Formula, Symmetry, Case, Theory, Remark, Result
Be3As2, Ia-3, no spin, r2SCAN+rVV10, -, formation energy -0.14 eV/atom
Ti₂Sn₃O₁₀, Cmm2, -, "derived from HSE06, and from the study of self-trapping (r2SCAN, with the carrier's self-interaction removed), with any spin-orbit correction", -, "calculated band gap, with any spin-orbit shift, less the depth of the self-trapped hole's level 2.22 eV"
Zr₃SnO₈, P1, (1 1̄ 0) surface, r2SCAN, with the H2O split, adsorption energy of H2O -1.97 eV
Zr₄AlSi, I422, -, RPBE, −1.35 eV and −1.67 eV on other faces, adsorption energy of NH2 by RPBE -1.25 eV
MnCo₅Ge₃, P6₃/mcm, (101̄0) surface, r2SCAN, "on the first side of (10−10), C next to Co, O to Co and Ge", energy of CO2's fragments side by side in r2SCAN -0.53 eV
SrNi₂P₄, Fddd, -, r2SCAN, -, density 4.68 g/cm³; energy above competing phases -27 meV/atom; cohesive energy 4.25 eV/atom; states at Fermi level 0.34 per eV per atom
MgIn₂N₂, R3̄m, point defect V_N, "the study of a defect (r2SCAN, against HSE06's band edges)", -, "defect's formation energy in mid-gap, under the growth that favours it 0.34 eV"
β-niobium hemicarbide, P3̄1m, point defect Pᵢ, r2SCAN, "with one C atom pushed out of its site, with the framework broken", binding energy of one added P atom 0.24 eV
Sc₈Te, I4/mmm, (1 1 0) surface, r2SCAN, "on the Sc2Te side of (110), next to Sc", barrier to splitting adsorbed NH3 in r2SCAN 0.66 eV; energy of NH3's fragments side by side in r2SCAN -2.91 eV; transition-state energy for splitting NH3 in r2SCAN -0.315 eV
GdRuIn₅, P4/mmm, (0 0 1) surface, RPBE, -, adsorption energy of H by RPBE 0.12 eV; adsorption energy of OH by RPBE -1.17 eV; adsorption energy of H less that of OH by RPBE 1.29 eV
Y₁₆C₇SbS₈, P1̄, -, HSE06, -, calculated band gap 0.00 eV
SrCo2Al9, P6/mmm, "(30-31) surface, no spin", r2SCAN, -, surface energy 1.47 J/m2